{"compound": "Pd3NiSe8", "space_group": "C2/m, monoclinic", "method": "r2SCAN+D3(BJ)", "a [Å]": 9.795, "lattice parameter b [Å]": 7.388, "c [Å]": 8.059, "theoretical density [g/cm^3]": 7.232, "average nearest-neighbor distance [Å]": 2.447, "β (conventional cell) [°]": 127.3}
{"compound": "NiWO4", "space_group": "P2/c, monoclinic", "method": "PBEsol+DMFT", "remark": "not the ground state", "largest screened d-shell local moment in the paramagnetic phase [μB]": 1.837, "largest unscreened (instantaneous) d-shell local moment [μB]": 1.886}
{"compound": "(110) Au3In3Sn2 surface", "space_group": "Pmm2, orthorhombic", "system": "9.5 Å film", "method": "HSE06", "vacuum work function [eV]": 4.34}
{"compound": "WCo4Al", "space_group": "P-3m1", "method": "r2SCAN", "E_form [eV per atom]": -0.04}
{"compound": "In3Al3P5Sb", "space_group": "P3m1, trigonal", "method": "LDA", "N(E) within ~0.4 eV of EF [states/eV per atom]": 0.092}
{"compound": "BaLaF5", "space_group": "C2/c", "system": "Y substituting for Ba, 1 in 6", "method": "PBEsol", "net spin magnetization integrated over the cell [μB]": 1, "largest on-site spin moment [μB]": 0.098}
{"compound": "Sc2ZrO", "space_group": "Cmmm, orthorhombic", "method": "r2SCAN", "N(E) within ~0.4 eV of EF [states/eV per atom]": 0.831, "Hill shear modulus [GPa]": 58.89, "Young's modulus (Voigt–Reuss–Hill average) [GPa]": 148.0, "isotropic Poisson ratio (VRH)": 0.256, "longitudinal wave velocity of the polycrystalline aggregate [km s⁻¹]": 6.220, "S-wave velocity of the polycrystalline material [km s⁻¹]": 3.561}
{"compound": "HgZn5Te6", "space_group": "R3", "system": "neutral Te vacancy (site 1 of 4), 24-atom cell, from the pure elements", "method": "r2SCAN+D3(BJ)", "defect formation enthalpy ΔHf [eV]": 1.96}
{"compound": "(001) MgY2 surface", "space_group": "Cmcm, orthorhombic", "system": "13.5 Å film", "method": "SG4", "remark": "doubtful: it includes the strain energy of another functional's geometry", "surface energy per unit area [J m-2]": 1.07}
{"compound": "Nb2Mn3Pt", "space_group": "R-3m, rhombohedral", "system": "substitutional Au on the Pt site (Au_Pt), 1 in 4", "method": "PBEsol", "substitution energy [eV]": 1.39}
{"compound": "CoCu2Al4", "space_group": "C2/m", "system": "(100) surface, 12.5 Å film", "method": "BEEF-vdW", "remark": "doubtful: it includes the strain energy of another functional's geometry", "surface energy per unit area [J m-2]": 1.07}
{"compound": "(001) MgCuP surface", "space_group": "P4/nmm, tetragonal", "system": "12.2 Å film", "method": "PBEsol", "surface energy per unit area [J m-2]": 0.83}
{"compound": "YPo", "space_group": "Fm-3m, cubic", "system": "neutral missing Y atom (v_Y), 32-atom cell", "method": "r2SCAN+SOC", "N(E) within ~0.4 eV of EF [states/eV per atom]": 0.617}
{"compound": "LaCu10In", "space_group": "Pmmm, orthorhombic", "system": "neutral missing Cu atom (v_Cu) (site 4 of 5), 24-atom cell, from the pure elements", "method": "r2SCAN+SOC", "defect formation enthalpy ΔHf [eV]": 0.54}
{"compound": "Pd15AuIn4", "space_group": "P4/mmm, tetragonal", "system": "neutral missing In atom (v_In) (site 1 of 2), 40-atom cell", "method": "r2SCAN+rVV10", "N(E) within ~0.4 eV of EF [states/eV per atom]": 0.831}
{"compound": "TiIrCoGe", "space_group": "I-4m2, tetragonal", "system": "neutral Ge antisite on the Co site (Ge_Co), 32-atom cell, from the pure elements", "method": "HSE06", "remark": "doubtful: it includes the strain energy of another functional's geometry", "defect formation enthalpy ΔHf [eV]": 2.47}